Relaxed structures from a DFT study of the reaction Si-H + CH3OH → Si-OCH3 + H2 of one molecule with one Si-H bond in hydrogenated amorphous silicon, with 10% H (modelled as H12Si108)

They can include metastable forms, forms that only their symmetry keeps from distorting, and reference structures, such as a clean host or a free molecule. Many lattices were held, and may come from another functional. Learned potentials proposed many of the starting structures, and made any amorphous part.

A cell of the film after the reaction, with the volatile product taken out (1 C, 14 H, 1 O and 108 Si atoms), relaxed in r2SCAN+rVV10:
124
Lattice="12.8895 0.1706 -0.2173 0.1676 13.565 -0.2378 -0.2162 -0.2357 13.3633" pbc="T T T"
Si 12.417 1.902 -0.191
H 1.801 6.91 -0.096
C 2.205 5.899 -0.047
Si 4.096 8.95 0.041
Si 11.524 10.458 0.136
Si 4.816 13.013 0.133
Si 6.208 5.925 0.342
H 3.21 5.965 0.38
Si 8.489 5.096 0.509
H 1.564 5.302 0.603
H 11.064 6.926 0.578
Si 9.587 7.156 0.6
Si 0.901 10.88 0.634
H 11.316 13.279 0.985
Si 7.24 9.709 1.136
Si 3.256 3.042 1.242
Si 8.582 13.108 1.17
Si 6.581 11.915 1.278
H 1.887 3.613 1.377
Si 5.691 7.971 1.426
Si 7.165 1.604 1.69
Si 12.032 0.793 1.798
Si 4.85 4.688 1.805
Si 2.771 9.815 1.797
Si 3.215 13.128 1.861
Si 0.979 12.654 2.116
Si 9.098 8.833 2.235
Si 8.231 3.572 2.286
Si 10.901 10.329 2.462
H 10.958 6.38 2.889
Si 3.472 1.565 3.022
Si 9.697 12.372 3.115
H 12.832 4.51 3.185
Si 3.61 5.941 3.292
Si 2.537 7.971 3.328
Si 3.914 11.409 3.253
Si 6.487 4.525 3.498
Si 6.051 12.327 3.499
Si 5.689 1.175 3.589
Si 10.736 0.83 3.705
Si 4.936 7.978 3.693
Si 9.408 2.671 4.085
Si 10.534 6.544 4.312
Si 8.646 7.946 4.35
Si 12.437 10.165 4.336
Si 0.694 12.07 4.412
Si 6.667 6.678 4.566
Si 8.014 11.789 4.683
Si 0.441 4.426 4.814
Si 2.756 4.497 5.013
Si 2.746 2.096 5.192
Si 5.967 2.978 5.165
Si 1.116 8.199 5.191
Si 10.119 4.494 5.314
Si 2.855 11.822 5.258
Si 12.183 0.481 5.417
Si 12.525 6.632 5.502
Si 7.958 1.984 5.794
Si 8.655 9.826 5.819
Si 0.512 2.342 5.922
Si 10.969 10.486 6.15
H 11.247 4.037 6.187
Si 7.766 13.408 6.355
Si 3.383 0.284 6.653
Si 6.733 6.115 6.826
Si 11.391 12.736 6.841
Si 3.338 10.206 6.874
Si 2.773 7.9 7.003
Si 5.311 4.28 7.106
Si 8.8 5.074 7.094
Si 3.264 5.439 7.094
Si 5.646 13.333 7.395
Si 8.383 2.944 7.84
Si 12.117 7.099 7.804
Si 12.146 9.447 7.87
Si 7.384 9.876 7.864
Si 5.292 11.069 7.974
Si 9.437 13.15 7.998
Si 0.818 2.695 8.242
Si 1.308 10.501 8.158
Si 0.368 12.586 8.514
Si 1.934 0.655 8.611
Si 6.645 7.732 8.552
Si 10.137 6.081 8.664
Si 6.315 3.139 8.904
Si 2.125 4.512 9.015
Si 9.783 1.688 9.16
Si 8.965 11.134 9.216
Si 2.572 7.797 9.413
Si 11.871 2.781 9.537
Si 5.527 1.007 9.636
Si 0.794 6.32 9.686
Si 11.119 10.284 9.825
Si 8.26 6.735 9.888
Si 4.857 7.458 10.089
Si 4.363 10.851 10.132
Si 2.228 9.932 10.185
Si 12.34 12.294 10.398
Si 7.165 4.681 10.453
Si 10.832 4.739 10.469
Si 3.308 0.816 10.57
H 12.555 2.034 10.645
Si 3.29 4.374 11.213
Si 8.994 1.576 11.325
Si 12.163 6.561 11.278
Si 8.139 11.684 11.322
Si 6.985 0.318 11.388
Si 5.281 5.592 11.438
Si 5.187 9.263 11.527
Si 3.436 12.408 11.521
Si 11.027 8.704 11.602
Si 8.94 3.895 11.781
Si 8.853 7.901 11.846
Si 10.839 0.228 11.925
Si 1.335 11.352 11.851
O 2.015 5.101 12.013
Si 7.352 9.642 12.204
Si 3.672 2.338 12.35
H 12.618 6.212 12.636
H 2.909 7.818 12.734
Si 9.892 12.141 12.851
Si 5.624 1.175 13.126
H 0.763 1.369 13.056
H 11.806 3.101 13.09

A cell of the film after the reaction, with the volatile product taken out (1 C, 14 H, 1 O and 108 Si atoms), relaxed in r2SCAN+rVV10:
124
Lattice="12.8895 0.1706 -0.2173 0.1676 13.565 -0.2378 -0.2162 -0.2357 13.3633" pbc="T T T"
H 11.992 3.254 -0.223
Si 12.387 1.822 -0.14
Si 4.028 8.757 0.089
Si 11.524 10.468 0.161
Si 4.825 13.003 0.159
Si 6.267 5.973 0.363
Si 8.528 5.102 0.533
H 11.109 6.95 0.572
Si 9.628 7.16 0.612
Si 0.904 10.874 0.656
H 11.299 13.2 1.034
Si 3.321 3.104 1.232
Si 7.249 9.718 1.17
Si 8.594 13.107 1.201
Si 6.591 11.92 1.311
H 1.994 3.766 1.359
Si 5.716 7.986 1.488
Si 7.191 1.604 1.723
Si 11.998 0.73 1.839
Si 4.879 4.749 1.787
Si 2.763 9.789 1.799
Si 3.215 13.157 1.874
Si 0.988 12.643 2.144
Si 9.116 8.832 2.248
Si 8.243 3.582 2.311
Si 10.91 10.331 2.488
H 10.957 6.369 2.906
Si 3.473 1.606 3.014
Si 9.698 12.365 3.148
H 12.829 4.492 3.21
Si 3.909 11.415 3.245
Si 3.591 5.954 3.266
Si 2.538 7.985 3.356
Si 6.491 4.547 3.504
Si 6.044 12.336 3.524
Si 5.685 1.185 3.6
Si 4.937 7.959 3.738
Si 10.727 0.823 3.751
Si 9.414 2.679 4.113
Si 10.542 6.542 4.331
Si 8.659 7.951 4.366
Si 12.447 10.168 4.357
Si 0.708 12.069 4.441
Si 6.689 6.679 4.598
Si 8.008 11.792 4.703
Si 0.454 4.421 4.831
Si 2.769 4.512 5.007
Si 2.765 2.108 5.202
Si 5.966 2.994 5.172
Si 1.121 8.203 5.215
Si 10.136 4.496 5.347
Si 2.874 11.821 5.27
Si 12.2 0.485 5.444
Si 12.538 6.629 5.51
Si 7.951 1.993 5.81
Si 8.666 9.833 5.832
Si 0.533 2.346 5.953
H 11.277 4.034 6.199
Si 10.978 10.493 6.169
Si 7.772 13.414 6.373
Si 3.399 0.29 6.664
Si 6.774 6.113 6.854
Si 3.357 10.215 6.894
Si 11.406 12.741 6.868
Si 2.797 7.911 7.002
Si 5.331 4.292 7.124
Si 8.839 5.073 7.143
Si 3.283 5.45 7.093
Si 5.656 13.328 7.421
Si 12.134 7.104 7.807
Si 8.381 2.945 7.858
Si 12.162 9.452 7.884
Si 7.402 9.885 7.876
Si 5.304 11.062 8.018
Si 9.448 13.163 8.014
Si 1.324 10.507 8.174
Si 0.844 2.712 8.276
Si 0.387 12.594 8.536
Si 1.953 0.664 8.631
Si 6.68 7.742 8.562
Si 10.177 6.093 8.709
Si 6.319 3.145 8.931
Si 2.183 4.52 9.045
Si 9.793 1.705 9.17
Si 8.971 11.146 9.229
Si 2.604 7.806 9.405
Si 11.875 2.804 9.558
Si 5.545 1.001 9.659
Si 0.827 6.345 9.667
Si 11.124 10.303 9.825
Si 8.289 6.751 9.906
Si 4.88 7.445 10.065
Si 2.234 9.926 10.203
Si 4.373 10.821 10.183
Si 12.357 12.292 10.414
Si 7.222 4.686 10.462
Si 10.889 4.791 10.545
Si 3.33 0.795 10.594
H 12.528 2.023 10.662
Si 3.457 4.353 11.22
Si 9.014 1.578 11.336
Si 12.242 6.688 11.305
Si 8.118 11.652 11.337
Si 7.014 0.3 11.396
H 0.513 4.217 11.443
Si 5.372 5.636 11.456
Si 3.447 12.391 11.55
Si 11.017 8.755 11.612
Si 5.117 9.184 11.583
Si 8.981 3.9 11.811
Si 10.827 0.193 11.936
Si 8.855 7.912 11.871
Si 1.343 11.341 11.875
O 2.274 4.99 12.233
Si 7.299 9.613 12.229
C 1.137 4.142 12.341
Si 3.789 2.311 12.355
H 1.418 3.087 12.438
H 0.045 6.371 12.827
Si 9.87 12.12 12.869
H 2.885 7.44 12.989
H 0.738 1.266 13.143
Si 5.679 1.133 13.152
H 0.556 4.429 13.215

A cell of the film with the gas or its products, at a minimum along the reaction's path (1 C, 16 H, 1 O and 108 Si atoms), relaxed in r2SCAN+rVV10:
126
Lattice="13.0923 -0.1068 0.4186 -0.1023 13.1515 -0.1951 0.4196 -0.1973 13.6696" pbc="T T T"
H 6.878 0.513 0.448
Si 9.122 2.729 0.414
H 3.377 3.392 0.395
Si 2 6.084 0.362
Si 12.211 4.793 0.593
Si 4.446 8.575 0.632
Si 8.768 10.236 0.554
Si 4.882 10.872 0.642
Si 9.464 12.382 1.121
Si 11.302 2.772 1.367
Si 3.503 4.483 1.41
Si 5.818 5.151 1.36
Si 0.084 6.418 1.704
Si 3.038 11.847 1.699
Si 11.722 12.43 1.724
Si 6.775 10.678 1.83
Si 7.794 3.951 1.891
Si 12.859 10.283 1.945
Si 9.229 5.865 2.03
Si 7.744 7.621 1.975
Si 9.604 9.023 2.337
Si 11.82 8.282 2.608
Si 4.246 8.026 2.912
Si 8.011 12.256 2.903
Si 3.249 0.732 3.138
Si 1.4 10.881 3.118
Si 6.044 6.603 3.179
Si 2.745 3.122 3.31
Si 11.619 2.648 3.703
Si 5.777 9.597 3.711
Si 12.072 0.323 4.046
Si 0.706 6.085 3.972
Si 1.151 13.064 3.966
Si 7.726 3.031 4.077
Si 9.202 10.619 4.069
Si 0.532 3.717 4.214
Si 9.953 6.084 4.345
Si 7.296 0.756 4.492
Si 2.676 7.441 4.55
Si 4.977 0.235 4.803
Si 11.908 7.373 4.791
Si 9.853 3.8 4.859
Si 1.528 9.435 4.981
Si 7.647 9.267 5.166
Si 10.571 12.137 5.246
Si 4.849 11.117 5.262
Si 3.762 3.413 5.412
Si 6.127 3.912 5.537
Si 6.292 6.203 5.461
Si 8.438 7.19 5.872
Si 1.92 12.895 6.149
Si 8.722 0.141 6.281
Si 4.235 6.948 6.4
Si 2.81 10.76 6.37
Si 3.828 1.304 6.52
Si 12.594 8.846 6.513
Si 6.353 10.264 6.827
Si 12.86 3.438 6.933
Si 3.064 4.982 7.039
Si 11.562 10.965 7.034
Si 10.497 3.618 7.086
Si 8.908 2.002 7.688
Si 6.887 3.313 7.675
Si 7.844 11.774 7.687
Si 0.82 5.318 7.76
Si 13.152 12.543 7.881
Si 5.373 8.434 7.981
Si 9.153 7.993 8.108
Si 9.597 10.352 8.253
Si 13.013 1.659 8.438
Si 5.098 1.994 8.379
Si 12.951 7.351 8.385
Si 2.392 10.264 8.678
H 4.458 6.333 8.802
H 7.427 12.612 8.842
Si 3.564 3.643 8.906
Si 10.243 4.797 9.123
Si 7.172 7.335 9.225
H 5.256 12.141 9.347
H 5.404 1.023 9.455
Si 1.605 2.522 9.463
Si 6.738 5.01 9.462
Si 10.852 7.004 9.459
Si 0.987 11.962 9.466
Si 1.284 8.357 9.602
Si 4.236 9.374 9.747
Si 9.154 1.673 9.968
Si 0.697 4.579 10.134
Si 4.437 5.497 10.063
Si 11.489 1.645 10.201
H 7.036 10.892 10.442
Si 5.564 11.13 10.394
H 3.625 0.354 10.451
Si 8.534 3.966 10.514
Si 9.938 10.852 10.508
Si 2.181 0.641 10.676
Si 11.569 3.844 10.813
Si 3.262 7.513 10.806
Si 12.219 11.132 11.09
Si 9.337 -0.132 11.487
Si 7.261 7.968 11.587
H 6.571 1.878 11.731
O 4.723 2.728 11.696
H 6.198 9.012 11.754
Si 12.988 9.041 11.829
Si 11.049 7.63 11.886
Si 11.661 0.124 12.031
Si 9.268 9.148 12.042
H 4.095 3.103 12.336
C 5.97 2.551 12.352
Si 9.851 4.148 12.421
Si 1.392 4.561 12.397
Si 4.755 11.855 12.421
H 1.998 3.196 12.498
H 6.507 3.508 12.465
H 5.151 0.135 12.894
Si 1.868 0.624 12.962
Si 2.971 7.916 13.09
Si 1.331 9.613 13.22
Si 2.538 11.633 13.174
H 5.853 2.098 13.345
Si 8.71 0.409 13.627
Si 10.802 5.896 13.589
H 2.858 1.442 13.721
Si 6.736 6.991 13.76
Si 12.752 0.734 14.007

A cell of the film with the gas or its products, at a minimum along the reaction's path (1 C, 16 H, 1 O and 108 Si atoms), relaxed in r2SCAN+rVV10:
126
Lattice="13.0923 -0.1068 0.4186 -0.1023 13.1515 -0.1951 0.4196 -0.1973 13.6696" pbc="T T T"
H 2.526 1.447 0.071
H 6.957 0.535 0.39
Si 9.223 2.709 0.38
Si 2.157 6.083 0.377
Si 12.396 4.695 0.495
Si 8.875 10.225 0.52
Si 4.58 8.593 0.591
Si 4.999 10.896 0.606
H 3.469 3.32 0.653
H 1.328 2.863 0.952
Si 9.554 12.377 1.085
Si 11.397 2.734 1.32
Si 5.934 5.133 1.324
Si 3.628 4.502 1.521
H 0.97 3.024 1.593
Si 0.186 6.354 1.641
Si 3.145 11.852 1.662
Si 11.817 12.395 1.691
Si 6.886 10.674 1.798
Si 7.912 3.939 1.859
Si 7.898 7.586 1.925
Si 12.974 10.255 1.905
Si 9.385 5.83 1.984
Si 9.728 9.012 2.295
Si 11.939 8.245 2.552
Si 4.372 8.017 2.861
Si 8.118 12.247 2.876
Si 3.352 0.743 3.115
Si 6.182 6.601 3.131
Si 1.51 10.876 3.075
Si 2.867 3.132 3.39
Si 11.727 2.635 3.669
Si 5.889 9.589 3.672
Si 0.808 6.065 3.925
Si 1.257 13.057 3.93
Si 12.177 0.307 4.005
Si 7.833 3.017 4.046
Si 9.315 10.607 4.029
Si 0.632 3.703 4.228
Si 10.065 6.068 4.311
Si 7.398 0.745 4.465
Si 2.783 7.43 4.483
Si 12.02 7.358 4.744
Si 5.078 0.226 4.78
Si 9.958 3.785 4.832
Si 1.634 9.422 4.931
Si 7.759 9.257 5.127
Si 4.955 11.105 5.224
Si 10.674 12.13 5.206
Si 3.894 3.383 5.447
Si 6.399 6.194 5.418
Si 6.243 3.903 5.517
Si 8.546 7.178 5.832
Si 2.016 12.877 6.115
Si 8.827 0.132 6.249
Si 4.338 6.955 6.338
Si 2.913 10.742 6.324
Si 3.937 1.267 6.527
Si 12.699 8.834 6.465
Si 6.463 10.254 6.785
Si 12.93 3.434 6.919
Si 3.145 5.007 6.979
Si 11.663 10.954 6.988
Si 10.574 3.616 7.069
Si 0.148 12.644 7.417
Si 9.008 1.984 7.67
Si 6.997 3.306 7.653
Si 0.904 5.309 7.721
Si 7.952 11.761 7.651
Si 5.48 8.429 7.94
Si 9.26 7.978 8.068
Si 9.703 10.335 8.214
Si 13.043 7.339 8.343
Si 13.094 1.653 8.412
Si 5.198 2.008 8.368
Si 2.493 10.239 8.626
H 4.584 6.368 8.7
Si 3.634 3.669 8.829
H 7.533 12.599 8.805
Si 10.322 4.777 9.123
Si 7.28 7.333 9.188
H 5.358 12.147 9.303
Si 1.681 2.53 9.438
Si 6.842 5.009 9.425
Si 10.95 6.987 9.429
Si 1.077 11.926 9.403
H 5.497 1.106 9.511
Si 1.386 8.338 9.558
Si 4.341 9.376 9.705
Si 9.24 1.655 9.951
Si 4.536 5.54 9.955
Si 0.799 4.615 10.123
Si 11.579 1.643 10.183
H 3.694 0.346 10.391
H 7.136 10.889 10.394
Si 5.666 11.136 10.35
Si 8.602 3.939 10.515
Si 10.04 10.819 10.472
Si 2.239 0.605 10.615
Si 11.675 3.839 10.805
Si 3.368 7.517 10.769
H 4.211 2.734 11.028
Si 12.321 11.104 11.046
Si 9.427 -0.167 11.45
Si 7.369 7.954 11.551
H 6.312 9.006 11.715
Si 13.1 9.021 11.792
Si 11.166 7.606 11.855
Si 11.747 0.091 11.985
Si 9.379 9.119 12.014
C 4.031 3.04 12.063
O 2.635 3.17 12.294
H 4.571 3.977 12.26
Si 1.683 4.538 12.339
Si 9.945 4.137 12.4
Si 4.862 11.869 12.378
H 4.433 2.258 12.715
H 5.256 0.162 12.825
Si 1.939 0.543 12.901
Si 3.108 7.896 13.066
Si 2.644 11.582 13.133
Si 1.448 9.566 13.185
Si 10.982 5.849 13.544
Si 8.795 0.401 13.582
Si 6.854 6.981 13.728
Si 12.831 0.682 13.961

A cell of the film after the reaction, with the volatile product taken out (1 C, 14 H, 1 O and 108 Si atoms), relaxed in r2SCAN+rVV10:
124
Lattice="13.0923 -0.1068 0.4186 -0.1023 13.1515 -0.1951 0.4196 -0.1973 13.6696" pbc="T T T"
H 2.472 1.543 0.132
H 6.965 0.541 0.398
Si 9.234 2.707 0.378
Si 2.15 6.109 0.365
Si 12.443 4.662 0.504
Si 8.869 10.218 0.52
H 3.366 3.344 0.629
Si 4.583 8.593 0.587
Si 4.999 10.896 0.606
Si 9.551 12.368 1.088
Si 11.41 2.727 1.331
Si 5.916 5.116 1.318
Si 3.587 4.507 1.51
Si 0.187 6.355 1.639
Si 3.144 11.846 1.667
Si 11.81 12.383 1.698
Si 6.883 10.67 1.8
Si 7.906 3.93 1.853
Si 7.893 7.569 1.915
Si 12.971 10.246 1.903
Si 9.386 5.816 1.981
Si 9.718 9.004 2.294
Si 11.93 8.237 2.547
Si 4.369 8.012 2.856
Si 8.117 12.241 2.88
Si 3.347 0.734 3.114
Si 6.174 6.589 3.124
Si 1.505 10.868 3.076
Si 2.83 3.118 3.356
Si 11.717 2.625 3.671
Si 5.886 9.584 3.672
Si 0.808 6.063 3.921
Si 1.25 13.05 3.93
Si 12.171 0.299 4.01
Si 7.825 3.011 4.042
Si 9.313 10.599 4.032
Si 0.614 3.7 4.205
Si 10.06 6.062 4.311
Si 7.396 0.739 4.466
Si 2.782 7.426 4.481
Si 12.016 7.353 4.741
Si 5.075 0.223 4.778
Si 9.949 3.78 4.831
Si 1.632 9.416 4.933
Si 7.755 9.25 5.127
Si 4.952 11.102 5.224
Si 10.672 12.122 5.214
Si 3.866 3.379 5.423
Si 6.394 6.186 5.412
Si 6.227 3.895 5.505
Si 8.541 7.17 5.832
Si 2.01 12.872 6.115
Si 8.824 0.127 6.252
Si 4.335 6.95 6.335
Si 2.91 10.739 6.325
Si 3.924 1.268 6.514
Si 12.695 8.83 6.463
Si 6.462 10.252 6.784
Si 12.93 3.428 6.91
Si 3.137 5 6.97
Si 11.665 10.951 6.997
Si 10.572 3.611 7.066
Si 0.152 12.642 7.431
Si 6.987 3.3 7.643
Si 9.002 1.981 7.671
Si 0.9 5.306 7.715
Si 7.951 11.755 7.654
Si 5.479 8.426 7.936
Si 9.259 7.972 8.068
Si 9.702 10.329 8.216
Si 13.043 7.337 8.341
Si 13.094 1.652 8.415
Si 5.186 2.005 8.357
Si 2.494 10.247 8.631
H 4.576 6.365 8.691
Si 3.625 3.666 8.826
H 7.532 12.593 8.808
Si 10.323 4.774 9.118
Si 7.277 7.327 9.185
H 5.354 12.149 9.307
Si 1.672 2.536 9.447
Si 6.837 5.004 9.42
Si 10.952 6.983 9.432
Si 1.089 11.94 9.423
H 5.483 1.091 9.489
Si 1.385 8.343 9.554
Si 4.343 9.376 9.7
Si 4.53 5.539 9.947
Si 9.239 1.652 9.953
Si 0.796 4.625 10.122
Si 11.578 1.643 10.185
H 3.691 0.383 10.434
H 7.132 10.894 10.401
Si 5.662 11.137 10.354
Si 8.604 3.939 10.513
Si 10.041 10.813 10.475
Si 2.233 0.631 10.651
Si 11.676 3.841 10.801
Si 3.367 7.519 10.763
H 4.35 2.766 11.043
Si 12.322 11.108 11.048
Si 9.428 -0.172 11.453
Si 7.371 7.947 11.548
H 6.32 9.004 11.713
Si 13.102 9.023 11.79
Si 11.178 7.595 11.863
Si 11.748 0.092 11.992
Si 9.385 9.106 12.016
C 4.114 3.069 12.067
O 2.708 3.205 12.216
H 4.646 4.003 12.299
Si 1.72 4.54 12.324
Si 9.951 4.135 12.399
Si 4.862 11.876 12.381
H 4.472 2.283 12.739
H 5.272 0.166 12.827
Si 1.939 0.589 12.943
Si 3.11 7.919 13.056
Si 2.643 11.616 13.142
Si 1.451 9.592 13.177
Si 8.802 0.4 13.586
Si 11.011 5.827 13.555
Si 6.846 6.967 13.72
Si 12.827 0.675 13.978

A cell of the film after the reaction, with the volatile product taken out (1 C, 14 H, 1 O and 108 Si atoms), relaxed in r2SCAN+rVV10:
124
Lattice="13.0923 -0.1068 0.4186 -0.1023 13.1515 -0.1951 0.4196 -0.1973 13.6696" pbc="T T T"
H 2.483 1.566 0.174
H 6.982 0.544 0.448
Si 9.252 2.709 0.427
Si 2.167 6.115 0.411
Si 12.473 4.654 0.548
Si 4.602 8.597 0.635
Si 8.885 10.219 0.569
H 3.37 3.352 0.675
Si 5.017 10.9 0.656
Si 9.568 12.369 1.137
Si 11.427 2.728 1.38
Si 5.932 5.117 1.366
Si 3.6 4.511 1.559
Si 0.204 6.354 1.685
Si 3.163 11.85 1.717
Si 11.827 12.383 1.748
Si 6.901 10.673 1.85
Si 7.924 3.932 1.901
Si 9.408 5.816 2.029
Si 7.914 7.569 1.963
Si 12.989 10.248 1.951
Si 9.736 9.006 2.343
Si 11.948 8.237 2.593
Si 4.388 8.014 2.904
Si 8.135 12.242 2.93
Si 1.523 10.87 3.125
Si 3.365 0.737 3.164
Si 6.193 6.59 3.171
Si 2.847 3.12 3.405
Si 11.734 2.627 3.72
Si 5.903 9.586 3.721
Si 0.826 6.065 3.967
Si 1.268 13.052 3.979
Si 12.188 0.301 4.059
Si 7.843 3.014 4.091
Si 9.332 10.601 4.082
Si 0.631 3.702 4.253
Si 10.079 6.063 4.359
Si 7.414 0.741 4.515
Si 2.801 7.428 4.529
Si 5.093 0.226 4.828
Si 12.034 7.355 4.787
Si 9.967 3.781 4.88
Si 1.651 9.419 4.981
Si 7.774 9.252 5.176
Si 4.969 11.105 5.273
Si 10.69 12.124 5.264
Si 3.884 3.382 5.471
Si 6.413 6.188 5.46
Si 6.245 3.897 5.554
Si 8.559 7.172 5.88
Si 2.027 12.875 6.164
Si 8.842 0.129 6.302
Si 4.354 6.951 6.383
Si 2.927 10.743 6.374
Si 12.714 8.832 6.511
Si 3.941 1.271 6.563
Si 6.479 10.254 6.832
Si 12.948 3.431 6.959
Si 3.155 5.002 7.02
Si 11.683 10.953 7.046
Si 10.59 3.613 7.116
Si 0.17 12.645 7.481
Si 9.02 1.984 7.72
Si 7.004 3.302 7.693
Si 7.968 11.757 7.703
Si 0.918 5.309 7.764
Si 5.496 8.428 7.984
Si 9.278 7.974 8.117
Si 9.72 10.331 8.265
Si 5.202 2.008 8.406
Si 13.062 7.34 8.389
Si 13.111 1.656 8.464
H 4.592 6.368 8.739
Si 2.512 10.252 8.68
Si 3.641 3.668 8.877
H 7.55 12.595 8.857
Si 10.342 4.777 9.168
Si 7.295 7.33 9.233
H 5.372 12.153 9.357
H 5.499 1.091 9.537
Si 1.687 2.542 9.498
Si 6.854 5.007 9.468
Si 10.971 6.986 9.481
Si 1.109 11.945 9.474
Si 1.404 8.347 9.602
Si 4.361 9.379 9.748
Si 9.257 1.654 10.003
Si 4.548 5.543 9.995
Si 11.595 1.646 10.235
Si 0.813 4.631 10.173
Si 5.679 11.141 10.403
H 3.708 0.394 10.491
Si 10.059 10.814 10.525
H 7.15 10.898 10.451
Si 8.621 3.943 10.562
Si 2.249 0.639 10.702
Si 3.385 7.523 10.811
Si 11.694 3.843 10.853
H 4.437 2.779 11.102
Si 12.341 11.111 11.097
Si 9.444 -0.171 11.502
Si 7.389 7.948 11.596
H 6.339 9.006 11.762
Si 13.121 9.027 11.838
Si 11.198 7.596 11.913
Si 11.764 0.094 12.041
C 4.176 3.084 12.12
Si 9.404 9.106 12.066
O 2.767 3.225 12.228
H 4.704 4.017 12.364
Si 9.968 4.138 12.449
Si 1.758 4.54 12.364
Si 4.881 11.882 12.431
H 4.515 2.299 12.803
H 5.294 0.171 12.877
Si 1.953 0.596 12.993
Si 3.129 7.926 13.104
Si 1.471 9.601 13.225
Si 2.663 11.626 13.192
Si 8.819 0.402 13.635
Si 11.038 5.825 13.604
Si 6.865 6.969 13.768
Si 12.841 0.675 14.027

A cell of the film with the gas or its products, at a minimum along the reaction's path (1 C, 16 H, 1 O and 108 Si atoms), relaxed in r2SCAN+rVV10:
126
Lattice="12.8895 0.1706 -0.2173 0.1676 13.565 -0.2378 -0.2162 -0.2357 13.3633" pbc="T T T"
Si 4.02 8.932 0.002
Si 11.518 10.632 0.062
Si 4.818 13.226 0.066
Si 6.276 6.15 0.251
Si 8.55 5.3 0.442
H 11.819 5.339 0.439
H 11.085 7.274 0.489
Si 9.597 7.392 0.526
C 12.887 5.143 0.603
Si 0.9 11.048 0.564
H 11.286 13.315 0.965
Si 7.221 9.922 1.071
Si 8.582 13.304 1.105
Si 3.312 3.302 1.16
Si 6.575 12.129 1.218
H 2.042 4.018 1.346
H 0.457 5.853 1.28
Si 5.717 8.161 1.389
H 0.092 4.132 1.515
Si 7.169 1.808 1.609
Si 4.9 4.931 1.695
Si 2.763 9.969 1.712
Si 11.974 0.863 1.753
Si 3.214 13.349 1.784
Si 0.994 12.817 2.051
Si 8.248 3.771 2.209
Si 9.085 9.05 2.163
Si 10.902 10.523 2.393
H 10.992 6.588 2.811
Si 3.472 1.793 2.936
Si 9.688 12.561 3.058
H 12.747 4.65 3.248
Si 3.603 6.133 3.172
Si 3.911 11.604 3.151
Si 2.547 8.167 3.272
Si 6.508 4.738 3.417
Si 6.042 12.531 3.437
Si 5.688 1.381 3.511
Si 4.947 8.133 3.645
Si 10.723 1.011 3.67
Si 9.412 2.87 4.011
Si 10.555 6.744 4.234
Si 8.665 8.146 4.275
Si 12.444 10.354 4.263
Si 0.709 12.254 4.351
Si 6.706 6.866 4.514
Si 8.004 11.983 4.617
Si 0.458 4.607 4.823
Si 2.778 4.696 4.916
Si 2.771 2.293 5.125
Si 5.977 3.187 5.086
Si 1.125 8.388 5.129
Si 10.132 4.695 5.236
Si 2.876 12.004 5.178
Si 12.204 0.672 5.359
Si 12.536 6.826 5.448
Si 7.963 2.18 5.716
Si 8.665 10.024 5.744
Si 0.548 2.522 5.905
H 11.295 4.219 6.049
Si 10.975 10.682 6.073
Si 7.609 0.041 6.527
Si 3.407 0.468 6.577
Si 6.81 6.298 6.77
Si 3.363 10.398 6.802
Si 11.408 12.924 6.777
Si 2.811 8.093 6.907
Si 5.358 4.486 7.04
Si 3.304 5.633 7.001
Si 8.88 5.261 7.071
Si 5.493 -0.052 7.577
Si 12.13 7.305 7.73
Si 8.414 3.126 7.761
Si 12.152 9.643 7.791
Si 7.407 10.071 7.79
Si 5.308 11.245 7.932
Si 9.456 13.357 7.929
Si 1.324 10.682 8.077
Si 0.867 2.879 8.22
Si 0.39 12.769 8.44
Si 1.964 0.829 8.547
Si 6.7 7.924 8.477
Si 10.214 6.265 8.661
Si 6.353 3.331 8.838
Si 2.176 4.717 8.949
Si 9.819 1.896 9.095
Si 8.965 11.342 9.143
Si 2.625 7.979 9.307
Si 11.915 2.989 9.515
Si 5.541 1.205 9.567
Si 0.834 6.533 9.561
Si 11.113 10.475 9.732
Si 8.311 6.935 9.821
Si 4.899 7.602 9.975
Si 2.236 10.099 10.105
Si 4.372 11.004 10.095
Si 12.364 12.44 10.31
Si 7.279 4.857 10.371
Si 3.324 0.994 10.509
Si 10.968 4.98 10.511
H 12.572 2.2 10.613
Si 3.411 4.582 11.09
Si 9.009 1.756 11.248
Si 8.082 11.844 11.242
Si 6.989 0.511 11.314
Si 5.399 5.76 11.334
Si 12.336 6.868 11.251
Si 11.031 8.916 11.51
Si 5.106 9.351 11.489
Si 3.449 12.583 11.461
Si 9.031 4.082 11.736
Si 10.787 0.296 11.802
Si 8.852 8.115 11.776
Si 1.35 11.512 11.784
H 2.49 5.414 11.921
Si 7.282 9.803 12.131
Si 3.665 2.555 12.265
H 0.227 3.608 12.645
H 0.233 6.771 12.721
Si 9.837 12.265 12.779
H 2.865 7.62 12.909
Si 5.625 1.386 13.043
H 0.619 1.65 13.03
H 11.424 3.033 13.013
O 0.472 4.49 12.963
Si 12.047 1.693 13.121
